DFT results

- Zr3N2 (R-3m, No. 166), at 4.5 GPa: HSE06 volume 14 Å³ per atom
- NbCu2Ag (P4/mmm): HSE06 volume 15 Å³ per atom
- Mg2SrPAs (P3m1, No. 156): vdW-DF3-opt1 volume 24 Å³ per atom
- PdSrO3 (P6_3mc, No. 186): GGA-PBEsol volume 14 Å³ per atom